Calculated properties

WC gives tetragonal La$_2$CdSiO$_6$ in P4/mmm, #123 (cell parameters taken from La$_2$CoSiO$_6$) (remark: doubtful) a density of states within about 0.2 eV of the Fermi level of 0.103 states/eV per atom.